First-principles data

formula; symmetry; system; functional; remark; result
InAlMn₂N; P4/mmm; -; PBEsol; -; "crystallographic density D_x 6.941 g/cm³; mean distance to the closest neighbouring atom 2.143 Å; a-axis lattice constant 4.060 Å; lattice parameter c 3.856 Å; average of the 2 shortest interatomic distances from the Al site 1.928 Å"
C13H12N2O2; P-1; +2.4% biaxial strain in the (001) plane, other dimensions held; HSE06+D3; -; conduction-band effective mass 7.37 m_0
MoHfS₂Te₂; P3m1; -; vdW-DF; doubtful: it includes the strain energy of another functional's geometry; formation energy per atom -0.76 eV/atom
Zn₄RbP₃; R3̄m; using the KZn₄P₃ cell parameters; MACE-MPA-0 (machine-learned potential); -; "C44 20.92 GPa; VRH Poisson's ratio 0.301; longitudinal sound velocity v_l (polycrystalline) 4.319 km s⁻¹; transverse sound velocity v_t of the polycrystalline aggregate 2.304 km s⁻¹; Θ_D (elastic) 279.4 K"